Computed values

crystal  symmetry  theory  remark  directional harmonic mean hole mass ⟨1/mh*⟩⁻¹ [m_e]
SrY2Cl8  P4/mmm  mBEEF  -  1.225
Ba2TlNbO6  I4/m  mTASK  doubtful  0.657